Simulation summary

elimination of a neutral H atom from gaseous C2H5I⁻ (a loosely bound anionic complex) to form CH3CHI⁻ (parent molecule: iodoethane) was studied in ωB97M-V//ωB97X-D3(BJ) (remark: not checked against measurements), where its dissociation energy (T = 0 K) equals 4.06 eV.
Within ωB97M-V//ωB97X-D3(BJ), Ru(CO)(PH3)⁻(g) → Ru(CO)⁻(g) + PH3(g) (remark: not checked against measurements; unsure, as CCSD(T) disagrees) is found to have a dissociation energy (T = 0 K) of 1.11 eV.
the gas-phase dissociation SiMeCl3⁺ → SiMeCl2 + Cl⁺ was studied in ωB97M-V//ωB97X-D3(BJ) (remark: not checked against measurements), where its dissociation energy (T = 0 K) equals 7.13 eV.
Within ωB97M-V//ωB97X-D3(BJ), the gas-phase dissociation Al(OMe)⁺ → Al⁺ + OCH3 (remark: not checked against measurements) is found to have a dissociation energy (T = 0 K) of 1.89 eV.
Within ωB97M-V//ωB97X-D3(BJ), the gas-phase H-loss channel [BH(OH2)]⁺ → [B(OH2)]⁺ + H (remark: not checked against measurements) is found to have a dissociation energy (T = 0 K) of 3.06 eV.
the gas-phase dissociation SbCl2(OEt)⁻ → SbCl2⁻ + OEt was studied in ωB97M-V//ωB97X-D3(BJ) (remark: not checked against measurements; a ground state's spin is unsure; a structure keeps a stray imaginary mode), where its dissociation energy (T = 0 K) equals 2.65 eV.
the gas-phase dissociation Rh(PF3)2⁻ → Rh(PF3)⁻ + PF3 was studied in ωB97M-V//ωB97X-D3(BJ) (remark: not checked against measurements), where its dissociation energy (T = 0 K) equals 2.59 eV.
Within ωB97M-V//ωB97X-D3(BJ), the gas-phase dissociation SiMe2(NC4H8)⁺ → SiMe(NC4H8)⁺ + CH3 (ligand: pyrrolidino) (remark: not checked against measurements) is found to have a dissociation energy (T = 0 K) of 4.25 eV.
the breakup of the loosely bound anionic complex SO(OH)2⁻ into free H⁻ and neutral SO2(OH) in vacuum (parent molecule: sulfurous acid) was studied in ωB97M-V//ωB97X-D3(BJ) (remark: not checked against measurements), where its dissociation energy (T = 0 K) equals 4.92 eV.
the gas-phase fragmentation [IrBr(CO)3]⁺ → [IrBr(CO)2]⁺ + CO was studied in ωB97M-V//ωB97X-D3(BJ) (remark: not checked against measurements), where its dissociation energy (T = 0 K) equals 1.84 eV.
the gas-phase dissociation ZrF(OH)3⁺ → ZrF(OH)2 + OH⁺ was studied in ωB97M-V//ωB97X-D3(BJ) (remark: not checked against measurements), where its dissociation energy (T = 0 K) equals 7.62 eV.
Within ωB97M-V//ωB97X-D3(BJ), the gas-phase dissociation AsCl2(NEtMe)⁻ → AsCl2⁻ + NEtMe (remark: not checked against measurements; a ground state's spin is unsure) is found to have a dissociation energy (T = 0 K) of 2.08 eV.
Within ωB97M-V//ωB97X-D3(BJ), the gas-phase dissociation SiF3(OtBu)⁺ → SiF2(OtBu) + F⁺ (remark: not checked against measurements) is found to have a dissociation energy (T = 0 K) of 14.38 eV.
Within ωB97M-V//ωB97X-D3(BJ), the gas-phase dissociation Al(iBu)Cl2⁻ → Al(iBu)Cl + Cl⁻ (remark: not checked against measurements) is found to have a dissociation energy (T = 0 K) of 2.32 eV.
Within ωB97M-V//ωB97X-D3(BJ), the gas-phase dissociation AuCl(N2)⁻ (in loosely held pieces) → Au(N2) + Cl⁻ (remark: not checked against measurements; a ligand is only loosely held, with no true bond) is found to have a dissociation energy (T = 0 K) of 1.45 eV.
CoCl(CO)3⁻(g) → CoCl(CO)2⁻(g) + CO(g) was studied in ωB97M-V//ωB97X-D3(BJ) (remark: not checked against measurements; spin-contaminated), where its dissociation energy (T = 0 K) equals 0.95 eV.